Calculated properties

Crystal	Symmetry	Theory	Lowest optical phonon at the zone centre (negative if imaginary) [cm⁻¹]
TiCoNi₂Al₂	P3m1	EAM (force field)	103.8
NiCuAl₃	P3̄m1	GGA-PBEsol	97.53
TiWAl₄	Amm2	SevenNet-l3i5 (machine-learned potential)	147.9
Fe₂PtNi₉	P3̄m1	PET-OMat-S (machine-learned potential)	98.68
In₂Ga₂AlP₅	R3m	GGA-PBEsol	43.77
NiPdGe₂	Pmn2₁	MACE-MPA-0 (machine-learned potential)	78.08
TiWMoNi	F-43m	SevenNet-0 (machine-learned potential)	131.6
Zr3CN	R-3	PET-OMat-S (machine-learned potential)	146.5
YNbO₄	P2₁	r²SCAN	100.2
ordered In₀.₈Al₀.₂As	I4̄m2	PET-OMat-S+D3(BJ) (machine-learned potential)	42.45
ordered Mg₀.₈Zn₀.₂O	I4/mmm	MACE-MPA-0+D3(BJ) (machine-learned potential)	126.6
Sn₂ZnO₃	P2₁/m	r²SCAN+D3(BJ)	48.15
Sc2In2AlN5	Imm2	GGA-PBEsol	-164.2
Ga₂Al₃AsSb₄	Imm2	GGA-PBE	45.07
IrSbS	Pmn2₁	PET-MAD-S 1.6 (machine-learned potential)	98.85
LiAg2	P-3m1	PET-OMat-S (machine-learned potential)	52.58